Simulation summary

Within r²SCAN+rVV10 with HSE06 band edges, cubic KMgF3 (100) on defect chalcopyrite ZnIn2Se4 (001), lattice match 2 is found to have a valence offset (film less substrate) of -4.47 eV and a conduction offset (film less substrate) of 3.51 eV.
Within r²SCAN+rVV10 with HSE06 band edges, cubic LiCl (100) covered by CsCl-type TbZn (100) (remark: this method failed a lab check: a barrier's change between two metals on one substrate; 4f levels left out) is found to have an electron barrier of 2.28 eV and a hole barrier of 5.62 eV.
Hf3Si in P42/n was studied in r²SCAN, where its volume equals 19.8 Å³ per atom.
Within r²SCAN+rVV10 with HSE06 band edges, cubic Na2S (111) on monoclinic LaNbO4 (22-1) is found to have a valence offset (film less substrate) of 2.13 eV and a conduction offset (film less substrate) of 0.459 eV.